Simulation summary

Within r2SCAN, a substitutional Ti impurity at the Ga site (site 1 of 4) in InGa₄AlP₆ (space group P3m1) (1 of 12 replaced) is found to have a substitutional energy of 0.27 eV.

Within r2SCAN, a substitutional Mn impurity at the Ni site in NiCu₂ (space group Fm-3m) (1 of 8 replaced) (remark: doubtful: the moment doesn't fit the electron count, so bands are partly filled on this k-mesh) is found to have a total spin magnetic moment of the cell of 3.959 μ_B and a maximum local spin moment of 3.886 μ_B.